Formula & Space group & Case & Method & Remark & Energy of substitution [eV] \\
\hline
Al$_4$Ga$_3$N$_7$ & Cm & substitutional iron on the gallium site (Fe$_{Ga}$) (site 3 of 3), 1 in 6 & hybrid DFT (HSE06) & - & 1.12 \\
Pd4In3 & R-3 & Pb substituting for In, 1 in 12 & BEEF-vdW & doubtful: it includes the strain energy of another functional's geometry & 0.77 \\